DFT results

| formula | space group | system | functional | mean distance to the closest neighbouring atom [Å] | slab thickness between the outermost nuclei [Å] | minimum interatomic distance [Å] |
|---|---|---|---|---|---|---|
| (100) GeMn₂SiY surface | I4mm | film thickness 3.9 Å | PBEsol | 2.467 | 2.739 | 2.316 |